Computed values

Within r2SCAN+rVV10, perovskite SrTiO3 ((001) film at +2% biaxial strain, space group Ima2, pseudocubic axes a ≤ b) (remark: not checked against measurements; the cell is polar, so this may be a frozen ferroelectric's response; omits the quantum motion that keeps real SrTiO3 non-polar) is found to have an ionic polarization from formal charges of 24.1 μC/cm².
Within r2SCAN+rVV10, SrTiO3 with the perovskite structure ((111) film clamped to the lattice of SrMoO3, space group Cc, pseudocubic axes a ≤ b ≤ c) (remark: not checked against measurements; functionals give different space groups; the cell is polar, so this may be a frozen ferroelectric's response; omits the quantum motion that keeps real SrTiO3 non-polar) is found to have an ionic polarization from formal charges of 18.4 μC/cm².
Within r2SCAN+rVV10, rutile-type TiO2 with 2 substitutional Al on the Ti sublattice and 1 vacancy on the O sublattice per 16-formula-unit cell (lowest arrangement found, (001) film at 0% biaxial strain, space group Fmm2, the ideal rutile cell's axes a ≤ b) (remark: not checked against measurements; functionals disagree on whether it's polar; the cell is polar, so this may be a frozen ferroelectric's response; undoped rutile TiO2 comes out much too soft; includes local shifts around the defects) is found to have an ionic polarization from formal charges of 7.6 μC/cm².
KNbO3 with the perovskite structure (biaxially strained (001) film, ε = +1%, Amm2 structure, pseudocubic axes apc ≤ bpc) was studied in DFT (PBEsol) (remark: not checked against measurements; the cell is polar, so this may be a frozen ferroelectric's response), where its ionic polarization from formal charges equals 27.1 μC/cm².
Within DFT (PBEsol), perovskite-type SrTiO3 with 1 Ca on the Ti sublattice and 1 vacancy on the O sublattice per 4 formula units (zero-stress geometry with Cm symmetry, lowest-energy atomic arrangement found, axes chosen so that apc ≤ bpc ≤ cpc) (remark: not checked against measurements; the perovskite cell is partly reconstructed; an anion lies between two sites, so this means little; the cell is polar, so this may be a frozen ferroelectric's response; omits the quantum motion that keeps real SrTiO3 non-polar; includes local shifts around the defects) is found to have an ionic polarization from formal charges of 34.3 μC/cm².
perovskite SrTiO3 with 1 Zn for Ti and 1 O vacancy in 4 formula units (lowest arrangement found, stress-free, space group Cm, pseudocubic axes a ≤ b ≤ c) was studied in DFT-LDA (remark: not checked against measurements; the cell is polar, so this may be a frozen ferroelectric's response; omits the quantum motion that keeps real SrTiO3 non-polar; includes local shifts around the defects), where its ionic polarization from formal charges equals 17.7 μC/cm².
PbSnO3 with the perovskite structure (fully optimized at 0 GPa, space group R3c, pseudocubic axes chosen so that a ≤ b ≤ c) was studied in DFT (PBEsol) (remark: not checked against measurements; the cell is polar, so this may be a frozen ferroelectric's response), where its ionic polarization from formal charges equals 30.8 μC/cm².
rutile-type TiO2 with 1 Sn substituted for Ti per 8 formula units (P1 phase under (001) epitaxial strain of +2%, referred to ideal rutile axes a ≤ b) was studied in r2SCAN+rVV10 (remark: not checked against measurements; functionals disagree on whether it's polar; the cell is polar, so this may be a frozen ferroelectric's response; undoped rutile TiO2 comes out much too soft; includes local shifts around the defects), where its ionic polarization from formal charges equals 3.4 μC/cm².
Within r2SCAN+rVV10, rutile TiO2 with 2 Bi for Ti and 1 O vacancy in 8 formula units (lowest arrangement found, stress-free, space group Cm, the ideal rutile cell's axes a ≤ b) (remark: not checked against measurements; the cell is polar, so this may be a frozen ferroelectric's response; undoped rutile TiO2 comes out much too soft; includes local shifts around the defects) is found to have an ionic polarization from formal charges of 17.1 μC/cm².
anatase TiO2 with 1 C for Ti in 8 formula units (stress-free, space group P1, the ideal anatase cell's axes a ≤ b) was studied in DFT-LDA (remark: not checked against measurements; the cell is polar, so this may be a frozen ferroelectric's response; includes local shifts around the defects), where its ionic polarization from formal charges equals 32.6 μC/cm².
a perovskite SrTiO3/BaTiO3 (001) superlattice (1 and 3 cation planes in turn, stress-free, space group Cm, pseudocubic axes a ≤ b) was studied in DFT-LDA (remark: not checked against measurements; the cell is polar, so this may be a frozen ferroelectric's response; omits the quantum motion that keeps real SrTiO3 non-polar), where its ionic polarization from formal charges equals 15.6 μC/cm².
anatase TiO2 with 2 Sc for Ti and 1 W for Ti in 8 formula units (lowest arrangement found, stress-free, space group Cm, the ideal anatase cell's axes a ≤ b) was studied in r2SCAN+rVV10 (remark: not checked against measurements; functionals disagree on whether it's polar; the cell is polar, so this may be a frozen ferroelectric's response; includes local shifts around the defects), where its ionic polarization from formal charges equals 2.8 μC/cm².
rutile TiO2 with 1 Ba for Ti and 1 O vacancy in 16 formula units (lowest arrangement found, stress-free, space group P1, the ideal rutile cell's axes a ≤ b) was studied in DFT (PBEsol) (remark: not checked against measurements; the rutile cell is partly reconstructed; the rutile cell can't hold a distortion that may lower it; the cell is polar, so this may be a frozen ferroelectric's response; undoped rutile TiO2 comes out much too soft; includes local shifts around the defects), where its ionic polarization from formal charges equals 38.9 μC/cm².
Within DFT-LDA, SrTiO3 (perovskite, 4 f.u. cell, 1 La in place of Sr, 1 Al in place of Ti) (lowest arrangement found, (110) film at -2% biaxial strain, space group Pm, pseudocubic axes a ≤ b) (remark: not checked against measurements; for one orientation of the dopants; the cell is polar, so this may be a frozen ferroelectric's response; omits the quantum motion that keeps real SrTiO3 non-polar; includes local shifts around the defects) is found to have an ionic polarization from formal charges of 1.5 μC/cm².
Within DFT-LDA, rutile TiO2 with 1 Be for Ti and 2 interstitial H in 16 formula units (lowest arrangement found, stress-free, space group P1, the ideal rutile cell's axes a ≤ b) (remark: not checked against measurements; the rutile cell is partly reconstructed; the rutile cell can't hold a distortion that may lower it; the cell is polar, so this may be a frozen ferroelectric's response; undoped rutile TiO2 comes out much too soft; includes local shifts around the defects) is found to have an ionic polarization from formal charges of 15.5 μC/cm².
Within r2SCAN+rVV10, Ca-substituted perovskite SrTiO3 (3 Ca on Sr sites per 8 formula units) (1 SQS cell, unstressed, sp. gr. Pm, apc ≤ bpc ≤ cpc) (remark: not checked against measurements; the perovskite cell's tilts and polarity may come from its cation order; the cell is polar, so this may be a frozen ferroelectric's response; omits the quantum motion that keeps real SrTiO3 non-polar; includes local shifts around the defects) is found to have an ionic polarization from formal charges of 14.4 μC/cm².
a superlattice built from repeated rutile TiO2/HfO2 (110) bilayers (3/1 cation monolayers per period, unstressed, Pm symmetry, axes as in the undistorted rutile cell, a ≤ b) was studied in r2SCAN+rVV10 (remark: not checked against measurements; the rutile cell can't hold a distortion that may lower it; the cell is polar, so this may be a frozen ferroelectric's response; undoped rutile TiO2 comes out much too soft), where its ionic polarization from formal charges equals 7.4 μC/cm².
a rutile TiO2 supercell (16 formula units) with 1 Al and 1 Sb substituting for Ti atoms (lowest arrangement found, stress-free, space group Fmm2, the ideal rutile cell's axes a ≤ b) was studied in r2SCAN+rVV10 (remark: not checked against measurements; the cell is polar, so this may be a frozen ferroelectric's response; undoped rutile TiO2 comes out much too soft; includes local shifts around the defects), where its ionic polarization from formal charges equals 1.4 μC/cm².
Within DFT (PBEsol), perovskite BaTiO3 with 2 Ga for Ti and 1 O vacancy in 8 formula units (lowest arrangement found, stress-free, space group P4mm, pseudocubic axes a ≤ b ≤ c) (remark: not checked against measurements; the cell is polar, so this may be a frozen ferroelectric's response; includes local shifts around the defects) is found to have an ionic polarization from formal charges of 16.2 μC/cm².
Within r2SCAN+rVV10, rutile TiO2 ((111) film at +3% biaxial strain, space group Cc, the ideal rutile cell's axes a ≤ b) (remark: not checked against measurements; functionals disagree on how polar it is; the cell is polar, so this may be a frozen ferroelectric's response; undoped rutile TiO2 comes out much too soft) is found to have an ionic polarization from formal charges of 10.7 μC/cm².
Within DFT (PBEsol), rutile-type TiO2 with 1 Al on the Ti sublattice and 1 F on the O sublattice per 8-formula-unit cell ((110) film with in-plane lattice fixed to IrO2, most favorable arrangement found, space group Cm, No. 8, a ≤ b in the ideal rutile frame) (remark: not checked against measurements; the cell is polar, so this may be a frozen ferroelectric's response; undoped rutile TiO2 comes out much too soft; includes local shifts around the defects) is found to have an ionic polarization from formal charges of 38.3 μC/cm².
rutile-type TiO2 with 2 substitutional Al on the Ti sublattice and 1 vacancy on the O sublattice per 8-formula-unit cell ((110) film with in-plane lattice fixed to RuO2, most favorable arrangement found, space group Cm, No. 8, a ≤ b in the ideal rutile frame) was studied in r2SCAN+rVV10 (remark: not checked against measurements; the cell is polar, so this may be a frozen ferroelectric's response; undoped rutile TiO2 comes out much too soft; includes local shifts around the defects), where its ionic polarization from formal charges equals 17.8 μC/cm².
Within r2SCAN+rVV10, Hf-substituted perovskite SrTiO3 (1 Hf on Ti sites per 4 formula units) (coherent epitaxial (001) film on SrMoO3 substrate, space group P1, axes apc ≤ bpc) (remark: not checked against measurements; for one orientation of the dopants; the cell is polar, so this may be a frozen ferroelectric's response; omits the quantum motion that keeps real SrTiO3 non-polar; includes local shifts around the defects) is found to have an ionic polarization from formal charges of 13.8 μC/cm².
perovskite-type CaTiO3 with 2 Ga on the Ti sublattice and 1 vacancy on the O sublattice per 8 formula units (lowest in energy of the configurations tested, no applied stress, space group Pm, referred to pseudocubic axes a ≤ b ≤ c) was studied in DFT-LDA (remark: not checked against measurements; the cell is polar, so this may be a frozen ferroelectric's response; includes local shifts around the defects), where its ionic polarization from formal charges equals 3.3 μC/cm².